DFT results

Q: What does r2SCAN give for LuY₁₅O₂₄ (C2, monoclinic)?
A: The formation energy is -3.9 eV/atom.

Task: estimate the r2SCAN result for AlVO4 (C2/m).
Answer: formation energy -2.8 eV/atom

Measurements on NiP2 (C2/c) find a formation enthalpy of -40 kcal/mol, or -0.578 eV/atom (298 K).
Task: estimate the r2SCAN result for cubic NiP₂ (Pa3̄, cubic).
Answer: formation energy -0.4 eV/atom

Task: estimate the r2SCAN+rVV10 result for Mg₂HgSe₃ (Cc, monoclinic).
Answer: formation energy -1.0 eV/atom